With HSE06 on r2SCAN+rVV10 geometries, we obtain for layered hexagonal (held flat) GaN with Sc on 16.7% of the cation sites, with the dopants filling whole columns along c (stress-free, Ga40Sc8N48 cell) (remark: this method missed its lab check) a calculated electronic band gap (counting any defect levels) of 2.78 eV.
Calculations on Ba-Nb co-doped m-ZrO2 (P21/c), 3.12 cat% Ba and 6.25 cat% Nb (zero stress, one Zr29Nb2BaO64 special quasirandom structure (SQS)) with DFT-LDA (remark: not checked against measurements) yield a calculated electronic band gap (counting any defect levels) of 2.86 eV.
Calculations on perovskite SrTiO3:Zn,Ta (1 Zn_Ti + 2 Ta_Ti per 4 f.u.) (minimum-energy configuration among those examined, symmetry P1, at zero applied stress) with HSE06 on r2SCAN+rVV10 geometries (remark: not checked against measurements) yield a calculated electronic band gap of 2.91 eV.
Calculations on AlN constrained to the flat-layered hexagonal structure and containing 6.25% Be on a cation basis plus compensating V_N on 2.08% of the N sublattice (zero stress, one Al45Be3N47 special quasirandom structure (SQS)) with r2SCAN meta-GGA (remark: the same calculation in HSE06 missed its lab check) yield a calculated electronic band gap (counting any defect levels) of 1.85 eV.
Calculations on Si-doped t-Hf0.5Zr0.5O2 (P42/nmc, 6.25% Si on cation sites) (Hf15Zr15Si2O64 SQS supercell, one configuration, matched to the polar phase's (001) plane at -3% biaxial strain, own lowest-energy orientation) with r2SCAN meta-GGA (remark: not checked against measurements; the tetragonal cell is distorted, and is tetragonal only on average) yield a calculated electronic band gap (counting any defect levels) of 4.61 eV.
With HSE06 on r2SCAN+rVV10 geometries, we obtain for monoclinic (P21/c) Hf0.5Zr0.5O2 with La on 12.5% of the cation sites and F on 6.25% of the anion sites (stress-free, one quasi-random Hf14Zr14La4O60F4 cell) (remark: not checked against measurements) a calculated electronic band gap (counting any defect levels) of 5.60 eV.
With HSE06 hybrid DFT, we obtain for polar orthorhombic (Pca21) HfO2 with La on 12.5% of the cation sites and W on 6.25% of the cation sites (zero stress, one Hf26La4W2O64 special quasirandom structure (SQS)) (remark: not checked against measurements) a calculated electronic band gap (counting any defect levels) of 4.00 eV.
Calculations on anatase TiO2:Y (2 Y replacing Ti, 1 O vacancy, 24-formula-unit cell) (configuration: lowest-energy found, stress: none, space group: Pm) with HSE06 on r2SCAN+rVV10 geometries (remark: not checked against measurements) yield a calculated electronic band gap of 3.68 eV.
With HSE06 on r2SCAN+rVV10 geometries, we obtain for B4 ZnO with 2.08 uncompensated O vacancies per 100 O sites (Zn48O47 cell at zero stress, uniform ferroelectric switching through the h-BN-like structure) a calculated electronic band gap (at the transition state) of 2.05 eV.
With DD-PBE0 on r2SCAN+rVV10 geometries, we obtain for SrTiO3 with the perovskite structure ((001) film at +3% biaxial strain, space group Ima2) (remark: not checked against measurements) a calculated electronic band gap of 4.02 eV.
With DFT (PBEsol), we obtain for SrTiO3 with the perovskite structure (P1 structure, (110) film constrained to the SrMoO3 lattice) (remark: not checked against measurements) a calculated electronic band gap of 2.22 eV.
Calculations on o-HfO2 (Pca2₁, polar) ((101)-oriented film, +1% biaxial strain) with HSE06 on r2SCAN+rVV10 geometries (remark: not checked against measurements) yield a calculated electronic band gap of 6.10 eV.